## gas-phase reaction Si(CH3)3(N(CH3)2) + SiH(OSiH3)3 → Si(CH3)3(Si(OSiH3)3) + HN(CH3)2, second reactant: a molecular model of a hydride; surface modeled: silica
transition-state theory with Eckart tunneling on ωB97M-V//ωB97X-D3(BJ) results
remark: not checked against measurements
log10(k_∞/k_coll) at 100 °C: -33.0
log10(k_∞/k_coll) at 200 °C: -27.5
log10(k_∞/k_coll) at 300 °C: -23.9
log10(k_∞/k_coll) at 400 °C: -21.4

## homogeneous gas reaction in which BCl3 and AlH3 swap ligands to yield BHCl2 and AlH2Cl
transition-state theory with Eckart tunneling on ωB97M-V//ωB97X-D3(BJ) results
remark: not checked against measurements; in ωB97M-V at 300 °C it's limited by collisions, so only an upper bound; overstated, as the saddle lies below the reactants; a second search found a slower path, over a saddle
log10(k_∞/k_coll) at 100 °C: 0.0
log10(k_∞/k_coll) at 200 °C: 0.0
log10(k_∞/k_coll) at 300 °C: 0.0
log10(k_∞/k_coll) at 400 °C: 0.0

## the gas-phase abstraction NbF5 + H → NbF4 + HF
transition-state theory with Eckart tunneling on ωB97M-V//ωB97X-D3(BJ) results
remark: not checked against measurements
log10(k_∞/k_coll) at 100 °C: -10.7
log10(k_∞/k_coll) at 200 °C: -8.9
log10(k_∞/k_coll) at 300 °C: -7.7
log10(k_∞/k_coll) at 400 °C: -6.8

## the gas-phase reaction HfCpCl3 + SiH3OH → Hf(OSiH3)Cl3 + CpH, second reactant: a molecular model of a lone silanol, in its smallest model; surface modeled: silica
transition-state theory with Eckart tunneling on ωB97M-V//ωB97X-D3(BJ) results
remark: not checked against measurements
log10(k_∞/k_coll) at 100 °C: -15.2
log10(k_∞/k_coll) at 200 °C: -13.3
log10(k_∞/k_coll) at 300 °C: -12.1
log10(k_∞/k_coll) at 400 °C: -11.1

## bare W(110), reaction Mo(CO)6 → Mo(CO)5* + CO* at a full inhibitor layer of (dimethylamino)trimethylsilane (bound by SiMe3(NMe2) → SiC5H14N* + ½ H2; 2.0 per nm²), less one molecule per cell,, 1.48 nm² cell, gas at 10 Pa
transition-state theory on rev-vdW-DF2//r²SCAN+rVV10 results
remark: not checked against measurements; an upper limit; with estimated vibrations
log10 of the reaction probability at 250 °C: 0.0

## gas-phase reaction HfCl4 + Si(OCH3)(OSiH3)3 → Hf(CH3O)Cl3 + SiCl(OSiH3)3, second reactant: a molecular model of a methoxy group; surface modeled: silica
transition-state theory with Eckart tunneling on ωB97M-V//ωB97X-D3(BJ) results
remark: not checked against measurements; another of the model's groups binds in the highest saddle, which may lie too low; overstated, as the saddle lies below the reactants
log10(k_∞/k_coll) at 100 °C: -8.1
log10(k_∞/k_coll) at 200 °C: -8.0
log10(k_∞/k_coll) at 300 °C: -7.9
log10(k_∞/k_coll) at 400 °C: -7.8

## the gas-phase ligand exchange IrCp(CO)2 + AlCl3 → IrCl(CO)2 + AlCpCl2
transition-state theory with Eckart tunneling on ωB97M-V//ωB97X-D3(BJ) results
remark: not checked against measurements; in ωB97M-V at 300 °C it's limited by the products' separation, so only an upper bound; one step's saddle wasn't found in DFT; the pair may be trapped as a complex
log10(k_∞/k_coll) at 100 °C: -20.0
log10(k_∞/k_coll) at 200 °C: -15.4
log10(k_∞/k_coll) at 300 °C: -12.4
log10(k_∞/k_coll) at 400 °C: -10.3

## bimolecular oxidative-addition reaction between Ru(CO)3(g) and CH4(g) producing RuH(CH3)(CO)3(g)
transition-state theory with Eckart tunneling on ωB97M-V//ωB97X-D3(BJ) results
remark: this method missed its lab check on rates; part of the path wasn't followed, so the barrier may be higher; overstated, as the saddle lies below the reactants; may be far slower at low pressure
log10(k_∞/k_coll) at 100 °C: -3.7
log10(k_∞/k_coll) at 200 °C: -3.8
log10(k_∞/k_coll) at 300 °C: -3.8
log10(k_∞/k_coll) at 400 °C: -3.8